DFT results

Crystal; Symmetry; Functional; Formation energy [eV/atom]
Zr2NiN; Cmcm; r2SCAN; -1.15